Within DFT (LDA), ordered Mg0.4Cd0.6S0.6Se0.4 in R3m is found to have a calculated band gap of 1.0 eV.
ordered Sn0.25Ge0.125Si0.625 in P3m1 was studied in OFR2, where its calculated band gap equals 0.0 eV.